First-principles data

A zinc-on-platinum substitution (ZnPt) in WPt4 [C2/m, No. 12] (1-in-24 replacement) was studied in DFT (r2SCAN), where its density of states within about 0.4 eV of the Fermi energy equals 0.665 states/eV per atom.
Within DFT (PBEsol), a germanium-on-aluminum substitution (GeAl) (site 3 of 4) in ordered AlP0.5As0.5 [R3, No. 146] (1-in-16 replacement) is found to have a substitution energy of 1.2 eV.
Within BEEF-vdW, a thin film exposing the (100) face of Mg2Ir3Zn6 (about 9 Å thick, orientation given in the ordered crystal's axes, with indium in place of the outermost magnesium) is found to have a workfunction of 4.4 eV.
Within DFT (PBEsol), the (100) Rh2CoSn surface [I4/mmm, No. 139] (4.0 Å thin film) is found to have a workfunction of 4.7 eV.
A bromine-on-oxygen substitution (BrO) (site 3 of 4) in Zn3Ta2O8 [C2/c, No. 15] (1-in-16 replacement) was studied in DFT (PBEsol), where its substitution energy equals 4.7 eV.
Within DFT (r2SCAN), the (101) Ba2La4Sb3O2 surface [I4/mmm, No. 139] (9.7 Å thin film) is found to have a γ_surf of 0.7 J m-2.
Within DFT (PBEsol), HfRh3In2 [Cmmm] is found to have a density of states within about 0.4 eV of the Fermi energy of 0.472 states/eV per atom.
the (10-10) Ca2MgIn6 surface [P-3m1, No. 164] (11.1 Å thin film) was studied in DFT (r2SCAN) (remark: doubtful), where its density of states within about 0.2 eV of the Fermi energy equals 0.367 states/eV per atom.
A neutral vacancy on the lanthanum sublattice (VLa) in La2ScPt3Si4 [P-4m2, No. 115] (30-atom simulation cell, with respect to the elemental phases) was studied in hybrid DFT (HSE06) (remark: doubtful: it includes the strain energy of another functional's geometry), where its E_form equals 5.4 eV.
the (10-10) ordered Cs0.5K0.5NaTe surface [P-3m1, No. 164] (4.6 Å thin film) was studied in hybrid DFT (HSE06), where its average nearest-neighbor distance equals 3.132 Å, its slab thickness between the outermost nuclei equals 3.605 Å and its shortest interatomic distance equals 2.938 Å.
The (110) surface of Ba2Zr3O8 [C2/m] (17.2 Å film) was studied in MACE-MPA-0+D3(BJ) (machine-learned potential), where its γ_surf equals 0.9 J m-2.
A silver-on-copper substitution (AgCu) (next to 8 Cu) in Pd3Cu4 [R-3, No. 148] (1-in-16 replacement) was studied in WC (remark: doubtful: it includes the strain energy of another functional's geometry), where its substitution energy equals 0.1 eV.
A neutral vacancy on the tungsten sublattice (VW) in Ti3W [Cmcm, No. 63] (32-atom supercell) was studied in r2SCAN+rVV10, where its density of states within about 0.4 eV of the Fermi energy equals 1.248 states/eV per atom.
Neutral interstitial hydrogen (H_i) in Cs5HF4 [I4/m, No. 87] (30-atom simulation cell, with respect to the elemental phases) was studied in DFT-LDA (remark: doubtful: it includes the strain energy of another functional's geometry), where its E_form equals 1.0 eV.
Te substituting for V in α-V2O5 [Pmmn] (1 in 8) was studied in DFT (r2SCAN), where its avg. dopant–NN distance (5 neighbors) equals 1.893 Å.
Within DFT-LDA, the (110) Pb2CdSnTe4 surface [P4mm, No. 99] (6.3 Å thin film) (remark: doubtful: it includes the strain energy of another functional's geometry) is found to have a γ_surf of 0.2 J m-2.
As substituting for S (site 3 of 5) in Cd5ZnS5Te [Cm] (1 in 15) was studied in mTASK, where its computed maximum bandgap in the neighbourhood of the Fermi energy equals 2.089 eV and its computed E_gap (HOMO-LUMO) equals 0.000 eV.
Within DFT (r2SCAN), a bromine-on-tellurium substitution (BrTe) in Th3P4-type La3Te4 (1-in-16 replacement) is found to have a lattice parameter a of 9.728 Å, an avg. dopant–NN distance (9 neighbors) of 3.605 Å and a lattice volume change on a per-atom basis of 0.318 %.
CuAgZnSnS4 [P21, No. 4] was studied in hybrid DFT (HSE06) (remark: doubtful: it includes the strain energy of another functional's geometry), where its enthalpy of mixing ΔH_mix from the Pmc21 end members Cu2ZnSnS4 and Ag2ZnSnS4 equals 2.873 meV atom⁻¹.
A nickel-on-palladium substitution (NiPd) in Y2PdAs2 [P63mc, No. 186] (1-in-8 replacement) was studied in DFT (r2SCAN), where its substitution energy equals 0.4 eV.
Within DFT (r2SCAN), Sb substituting for Te in Be3ZnTe4 [P-43m] (1 in 32) is found to have a substitution energy of 1.9 eV.
Within OFR2, Ta5Mo2 [R-3m, No. 166] is found to have a density of states within about 0.4 eV of the Fermi energy of 0.946 states/eV per atom.
A neutral Zn vacancy in Zr4ZnO2 [P21/m] (28-atom cell) was studied in DFT-LDA, where its density of states within about 0.4 eV of the Fermi energy equals 0.511 states/eV per atom.
Within hybrid DFT (HSE06), a thallium-on-aluminum substitution (TlAl) in AuAl [Pnma, No. 62] (dopant: Tl, 12.5%) is found to have a density of states within about 0.4 eV of the Fermi energy of 0.193 states/eV per atom.
Within hybrid DFT (HSE06), Ca2LaInSe2S2 [P2/m, No. 10] is found to have a CBM effective mass of 0.52 m_0.
Within MS-PBEl, the (101) surface of Ca2Mg3La [P4/mmm] (11.1 Å film) is found to have a density of states within about 0.2 eV of the Fermi energy of 1.027 states/eV per atom.
A thin film exposing the (10-10) face of Mg3Ir2PdIn3 (about 13 Å thick, orientation given in the ordered crystal's axes, with aluminum in place of the outermost indium) was studied in DFT (PBEsol), where its density of states within about 0.2 eV of the Fermi energy equals 0.419 states/eV per atom.
A thin film exposing the (001) face of Sr3AgIn (t_film ≈ 11 Å, surface ∥ parent {110}_tet, Ga replacing the outermost In) was studied in DFT (r2SCAN) (remark: doubtful), where its density of states within about 0.2 eV of the Fermi energy equals 0.899 states/eV per atom.
the (010) ordered Mg0.5Cd0.5S0.5Se0.5 surface [Pm, No. 6] (6.2 Å thin film) was studied in hybrid DFT (HSE06), where its ionization potential (IP) equals 6.5 eV.
the (110) IrRhZnSi surface [F-43m, No. 216] (8.4 Å thin film) was studied in HSEsol, where its workfunction equals 5.1 eV.
Within PET-OMAD-S+D3(BJ) (machine-learned potential), Zn substituting for Cu in chalcopyrite CuInSe2 [I-42d] (1 in 10) is found to have a substitution energy of -0.5 eV.
Within DFT (r2SCAN), Cd8S6TeSe [Pm] is found to have a computed energy gap of 0.6 eV.